DFT results

When the HfAgGe2(101) surface (P4/nmm) (slab thickness = 7.1 Å) is calculated with DFT (r2SCAN) (remark: doubtful), the E_vac − EF is 4.79 eV.
We ran DFT (r2SCAN) on Y5HfP6 (C2/m) and found that its unit-cell edge length a is 6.850 Å, its lattice constant b is 11.86 Å, its unit-cell parameter c is 6.850 Å, its ρ is 5.120 g/cm3, its mean nearest-neighbour (NN) spacing is 2.740 Å and its lattice angle β of the conventional cell is 109.5 degrees.
When rock salt TaC (Fm-3m) is calculated with optB86b-vdW, the mean density of states in a window of roughly ±0.4 eV centred on EF is 0.318 states/eV per atom.
When the Y2Sc4Sn3O2(101) surface (I4/mmm) (slab thickness = 12.8 Å) is calculated with optB88-vdW (remark: doubtful: it includes the strain energy of another functional's geometry), the γ_surf is 1.32 J m-2.
When the (110) surface of AuAl (P4/nmm) (10.0 Å film) is calculated with PET-OMAD-S (machine-learned potential), the γ_surf is 0.63 J m-2.
We ran rMS-RPBEl on Mn3Fe3CoPt (Pmm2) (remark: doubtful) and found that its mean density of states in a window of roughly ±0.4 eV centred on EF is 0.910 states/eV per atom, its spin polarization near EF is 12.84 % and its maximum local spin moment is 2.890 μ_B.
When the (100) surface of Cu2InAlS2Se2 (C2) (13.8 Å film) is calculated with DFT (LDA) (remark: doubtful: it includes the strain energy of another functional's geometry), the γ_surf is 1.01 J m-2.
When YbSb2O4Br (P4/mmm) is calculated with DFT (r2SCAN), the mean density of states in a window of roughly ±0.4 eV centred on EF is 0.266 states/eV per atom.
When the neutral point defect Si_i in ordered Ge0.875Si0.125 (P-4m2) (32-atom supercell, Si-rich conditions) is calculated with PET-OMAD-S (machine-learned potential), the defect formation enthalpy ΔHf is 3.27 eV.
When a neutral Co-on-Te antisite in CoTeBr (C2/m) (36-atom cell, from the pure elements) is calculated with DFT (r2SCAN) (remark: doubtful: it includes the strain energy of another functional's geometry), the defect formation enthalpy ΔHf is 2.65 eV.
When W substituting for Si in orthorhombic BeSiN2 (Pna21) (1 in 16) is calculated with HISS (remark: doubtful), the calculated widest band gap in the vicinity of the Fermi level is 3.178 eV.
We ran rMS-RPBEl on Pt2Cu (Cmcm) (remark: doubtful: it includes the strain energy of another functional's geometry) and found that its ΔEf is -0.11 eV/atom.